Simulation summary

Calculations on CaZrAs2 [R3m, #160] with DFT-r2SCAN yield an absorption of a small sphere in water (400 to 700 nm) of 15 μm²/μm³ and an absorption of a small sphere in water (700 to 1350 nm) of 5.1 μm²/μm³.
Calculations on SrPd2Ag4 [I4/mmm, #139] with DFT-r2SCAN yield an absorption of a small sphere in water (400 to 700 nm) of 26 μm²/μm³ and an absorption of a small sphere in water (700 to 1350 nm) of 5.0 μm²/μm³.
With DFT-r2SCAN, we obtain for V5RuGa2 [P-4m2, #115] an absorption of a small sphere in water (400 to 700 nm) of 11 μm²/μm³ and an absorption of a small sphere in water (700 to 1350 nm) of 3.4 μm²/μm³.
With DFT-r2SCAN, we obtain for V4MnFe3 [P4/mmm, #123] an absorption of a small sphere in water (400 to 700 nm) of 10 μm²/μm³ and an absorption of a small sphere in water (700 to 1350 nm) of 6.4 μm²/μm³.
With DFT-r2SCAN, we obtain for Y2Pt4Ga5 [Fmmm, #69] an absorption of a small sphere in water (400 to 700 nm) of 17 μm²/μm³ and an absorption of a small sphere in water (700 to 1350 nm) of 5.7 μm²/μm³.
With DFT-r2SCAN, we obtain for La2MgZn6 [P-3m1] an absorption of a small sphere in water (400 to 700 nm) of 17 μm²/μm³ and an absorption of a small sphere in water (700 to 1350 nm) of 4.2 μm²/μm³.
With DFT-r2SCAN, we obtain for UAu2 [P6/mmm, #191] an absorption of a small sphere in water (400 to 700 nm) of 16 μm²/μm³ and an absorption of a small sphere in water (700 to 1350 nm) of 4.3 μm²/μm³.
Calculations on PdAg2F [P-6m2, #187] with DFT-r2SCAN yield an absorption of a small sphere in water (400 to 700 nm) of 27 μm²/μm³ and an absorption of a small sphere in water (700 to 1350 nm) of 8.9 μm²/μm³.
Calculations on CrMnFeAs [F-43m, #216] with DFT-r2SCAN yield an absorption of a small sphere in water (400 to 700 nm) of 8.0 μm²/μm³ and an absorption of a small sphere in water (700 to 1350 nm) of 2.7 μm²/μm³.
Calculations on Mg3PtAl3Si2 [P-62m] with DFT-r2SCAN yield an absorption of a small sphere in water (400 to 700 nm) of 9.0 μm²/μm³ and an absorption of a small sphere in water (700 to 1350 nm) of 3.9 μm²/μm³.
With DFT-r2SCAN, we obtain for Nb6VAl [Cmmm] an absorption of a small sphere in water (400 to 700 nm) of 12 μm²/μm³ and an absorption of a small sphere in water (700 to 1350 nm) of 3.2 μm²/μm³.
Calculations on Sc2CoPt [P4/mmm, #123] with DFT-r2SCAN yield an absorption of a small sphere in water (400 to 700 nm) of 17 μm²/μm³ and an absorption of a small sphere in water (700 to 1350 nm) of 7.9 μm²/μm³.
With DFT-r2SCAN, we obtain for W3Cr [Fm-3m, #225] an absorption of a small sphere in water (400 to 700 nm) of 9.1 μm²/μm³ and an absorption of a small sphere in water (700 to 1350 nm) of 3.8 μm²/μm³.
Calculations on MgCu8Sn3 [P3m1, #156] with DFT-r2SCAN yield an absorption of a small sphere in water (400 to 700 nm) of 12 μm²/μm³ and an absorption of a small sphere in water (700 to 1350 nm) of 2.5 μm²/μm³.
Calculations on MgCo2Ga [P4/mmm, #123] with DFT-r2SCAN yield an absorption of a small sphere in water (400 to 700 nm) of 16 μm²/μm³ and an absorption of a small sphere in water (700 to 1350 nm) of 5.0 μm²/μm³.
Calculations on Y2RhAl [P2_1/m, #11] with DFT-r2SCAN yield an absorption of a small sphere in water (400 to 700 nm) of 22 μm²/μm³ and an absorption of a small sphere in water (700 to 1350 nm) of 4.9 μm²/μm³.